With vdW-DF2, we obtain for pyrrole adsorbed on bare Mo(110) (coverage 0.89 per nm², intact) (remark: the same calculation in r2SCAN+rVV10 missed its lab check) a binding energy to the surface (negative if bound) of -0.89 eV. Calculations on CH3NC(CH3)NCH2 adsorbed on Al-terminated θ-CuAl2(001) with optB88-vdW//rev-vdW-DF2 (remark: the same calculation in rev-vdW-DF2 missed its lab check) yield a ΔE_ads (negative for stable adsorption) of -3.56 eV and a formation energy referenced to gas-phase CH4, NH3 and H2 of 2.47 eV. Calculations on trimethyl(pyrrolidino)silane adsorbed on amorphous Si3N4 with 4.3 NH2 and 4.3 NH per nm² (coverage 0.86 per nm², intact) with rev-vdW-DF2//r2SCAN+rVV10 (remark: not checked against measurements; one small patch, and a learned potential made the glass; the surface is metastable, as it has a lower form) yield a binding energy to the surface (negative if bound) of -0.75 eV. With RPA@PBEsol//r2SCAN+rVV10, we obtain for Ge(100)-(2×1) with one Cl on each dimer atom and adsorbed H2S (coverage 0.78 per nm², intact) (remark: not checked against measurements) a binding energy to the surface (negative if bound) of -0.12 eV. Calculations on W(CO)6 on clean Rh(111) (coverage 1.01 per nm², intact) with vdW-DF2 (remark: the same calculation in r2SCAN+rVV10 missed its lab check; at best metastable, as a reacted form is lower in r2SCAN+rVV10) yield a binding energy to the surface (negative if bound) of -0.41 eV. With optB88-vdW//rev-vdW-DF2, we obtain for Ru(acac)3 adsorbed on Ru(0001) precovered with 0.6 acac per nm² (1.59 nm² cell, acac: acetylacetonate) (remark: the same calculation in rev-vdW-DF2 missed its lab check on clean surfaces) a ΔE_ads (negative for stable adsorption) of -3.23 eV and a coverage-induced change in adsorption energy from the clean surface (positive if weaker) of -0.15 eV. With rev-vdW-DF2, we obtain for N2 adsorbed on Si-terminated CoSi2(111) with 16.1 × 10¹⁴ atoms/cm² of predeposited Si (1.12 nm² cell) (remark: this method missed its lab check on clean surfaces) a ΔE_ads (negative for stable adsorption) of -0.08 eV and a coverage-induced change in adsorption energy from the clean surface (positive if weaker) of 0.01 eV. Calculations on HNMe2 adsorbed on AlN(0001), with NH2 on three in four of the top Al atoms and NH3 on the rest (coverage 1.00 per nm², intact) with r2SCAN+rVV10 (remark: not checked against measurements; the slab has an unscreened polarization field) yield a binding energy to the surface (negative if bound) of -0.48 eV. With rev-vdW-DF2, we obtain for NiCp2 adsorbed on bare Cu(111) (coverage 1.14 per nm², intact) (remark: the same calculation in r2SCAN+rVV10 missed its lab check) a binding energy to the surface (negative if bound) of -0.82 eV. Calculations on AlMe2Cl adsorbed on bare α-quartz SiO2(0001), closed by siloxane bridges (coverage 0.70 per nm², intact) with HSE06-D3//r2SCAN+rVV10 (remark: not checked against measurements; counts from the monomer, though the vapour can be largely dimers) yield a binding energy to the surface (negative if bound) of -0.67 eV. With ωB97M-V//r2SCAN+rVV10, we obtain for adsorbed BF3 on clean anatase-TiO2(101) (coverage 0.86 per nm², intact) (remark: not checked against measurements) a binding energy to the surface (negative if bound) of -1.11 eV. Calculations on CF2 adsorption on clean Ia-3 Y2O3(111) (coverage 0.52 per nm², intact) with rev-vdW-DF2//r2SCAN+rVV10 (remark: not checked against measurements; at best metastable, as a reacted form is lower in r2SCAN+rVV10) yield a binding energy to the surface (negative if bound) of -2.08 eV. With optB88-vdW//rev-vdW-DF2, we obtain for NH3 on the mixed nitrogen/titanium-terminated TiN (100) surface (remark: the same calculation in rev-vdW-DF2 missed its lab check) a ΔE_ads (negative for stable adsorption) of -0.89 eV. Calculations on tBuNH2 adsorbed on bare α-Al2O3(0001) (coverage 0.73 per nm², intact) with RPBE-D3//r2SCAN+rVV10 yield a binding energy to the surface (negative if bound) of -2.06 eV. Calculations on CH3OH on the mixed aluminum/cobalt-terminated CoAl (110) surface with r2SCAN+rVV10//rev-vdW-DF2 (remark: the same calculation in rev-vdW-DF2 missed its lab check; the slab's lower magnetic state isn't used) yield a ΔE_ads (negative for stable adsorption) of -0.65 eV and a formation energy referenced to gas-phase CH4, H2O and H2 of 0.63 eV. With rev-vdW-DF2//r2SCAN+rVV10, we obtain for Hf(NMe2)4 adsorbed on amorphous HfO2 with 6.7 OH per nm² (coverage 0.84 per nm², intact) (remark: not checked against measurements; one small patch, and a learned potential made the glass; at best metastable, as a reacted form is lower in r2SCAN+rVV10; a bond of the surface opens) a binding energy to the surface (negative if bound) of -1.83 eV. With HSE06-D3//r2SCAN+rVV10, we obtain for SiMe3Cl adsorbed on Si(110), with one H on each top Si atom (coverage 0.80 per nm², intact) (remark: not checked against measurements) a binding energy to the surface (negative if bound) of -0.40 eV. With RPBE//rev-vdW-DF2, we obtain for cyclo[CH(CH3)CH2CH2CH2CH2] adsorbed on Si-terminated PtSi(011) (axes b < a < c) (remark: the same calculation in rev-vdW-DF2 missed its lab check) a ΔE_ads (negative for stable adsorption) of 0.30 eV and an E_f (vs. CH4(g), H2(g)) of 5.15 eV. Calculations on adsorbed WF6 on clean GaAs(110) (coverage 0.74 per nm², intact) with ωB97M-V//r2SCAN+rVV10 (remark: the same calculation in r2SCAN+rVV10 missed its lab check) yield a binding energy to the surface (negative if bound) of -0.55 eV. Calculations on NH3 adsorbate on Al-terminated γ-TiAl (110) with rev-vdW-DF2 (remark: this method missed its lab check) yield a ΔE_ads (negative for stable adsorption) of -0.88 eV. Calculations on hexafluoroacetylacetone (enol) adsorbed on bare NiSi(010), in the setting Pnma, whose b is the shortest axis (coverage 0.89 per nm², intact) with r2SCAN+rVV10 (remark: not checked against measurements; the thin slab distorts; the surface is metastable, as it has a lower form) yield a binding energy to the surface (negative if bound) of -3.09 eV. Calculations on 1,3-dimethylimidazol-2-ylidene adsorbed on diamond(100)-(2×1), with one H on each dimer atom (coverage 0.99 per nm², intact) with RPBE-D3//r2SCAN+rVV10 (remark: not checked against measurements) yield a binding energy to the surface (negative if bound) of -0.47 eV. With r2SCAN+rVV10, we obtain for CF2 adsorbed on a bare amorphous InGaZnO4 slab (coverage 0.86 per nm², intact) (remark: not checked against measurements; one small patch, and a learned potential made the glass; at best metastable, as a reacted form is lower in r2SCAN+rVV10; a bond of the surface opens) a binding energy to the surface (negative if bound) of -3.00 eV. Calculations on Ta(NMe2)5 adsorbed on hydroxylated monoclinic ZrO2(-111), with 4.5 bridging OH per nm² (coverage 0.75 per nm², intact) with r2SCAN+rVV10 (remark: not checked against measurements; at best metastable, as a reacted form is lower in r2SCAN+rVV10; a bond of the surface opens) yield a binding energy to the surface (negative if bound) of -1.49 eV. Calculations on the Si3H8 adsorbate on the silicon-terminated (111) face of C54-structured TiSi2 already covered by 8.8 additional silicon atoms per square nanometer (1.36 nm² cell) with rev-vdW-DF2 (remark: this method missed its lab check on clean surfaces) yield a ΔE_ads (negative for stable adsorption) of -0.51 eV. With r2SCAN+rVV10, we obtain for atomic N adsorbed on fluorinated wurtzite ZnO(10-10), with 11.9 F per nm² (coverage 0.75 per nm²) (remark: not checked against measurements; the surface is metastable, as it has a lower form; a bond of the surface opens) a binding energy to the surface (negative if bound) of -1.66 eV and an adsorption energy using one-half the total energy of free N2 as the zero of 3.13 eV. Calculations on Ru(EtCp)2 adsorbed on 4H-SiC(0001), with one H on each top Si atom (coverage 1.02 per nm², intact) with HSE06-D3//r2SCAN+rVV10 (remark: not checked against measurements) yield a binding energy to the surface (negative if bound) of -0.79 eV. Calculations on BuSH adsorbed on bare α-MoO3(010) (coverage 0.77 per nm², intact) with RPBE-D3//r2SCAN+rVV10 (remark: not checked against measurements; the gap nearly closes, so it's sensitive to the cell and method) yield a binding energy to the surface (negative if bound) of -0.42 eV. Calculations on CH4 on the mixed aluminum/rhodium-terminated RhAl (110) surface with r2SCAN+rVV10//rev-vdW-DF2 (remark: the same calculation in rev-vdW-DF2 missed its lab check) yield a ΔE_ads (negative for stable adsorption) of -0.15 eV. With r2SCAN+rVV10//rev-vdW-DF2, we obtain for CH4 on the Si-terminated (110) surface of Mo3Si (remark: the same calculation in rev-vdW-DF2 missed its lab check) a ΔE_ads (negative for stable adsorption) of -0.16 eV. With rev-vdW-DF2, we obtain for atomic F on the mixed Si/Ti-terminated Ti5Si3(0001) surface (remark: this method missed its lab check; the program warned about an electronic state) a ΔE_ads (negative for stable adsorption) of -6.50 eV and an E_f (vs. HF(g), H2(g)) of -2.61 eV. Calculations on N2O adsorbate on the (010) face of fluorinated β-Ga2O3, 2.9 terminal F/nm² and 8.7 bridging F/nm² (coverage 0.73 per nm², intact) with HSE06-D3//r2SCAN+rVV10 (remark: not checked against measurements; the surface is metastable, as it has a lower form) yield a binding energy to the surface (negative if bound) of -0.55 eV.